Compound	Case	Theory	Remark	O 1s core-electron binding energy (CEBE) relative to vacuum after calibration to a single measured line [eV]	Oxygen 1s core-electron binding energy shift (ΔCEBE) from the same level in the substrate [eV]
low-cristobalite SiO<sub>2</sub>(101) with surface Si–CH<sub>3</sub> species at an areal density of 4.9 nm⁻²	surface O atom (bonded to 2 Si; 1.7 Å below the surface's top heavy atom; one of 4 alike)	HSE06 ΔSCF on r²SCAN+rVV10 geometries	its lab check passed, but had no case like this	536.86	0.12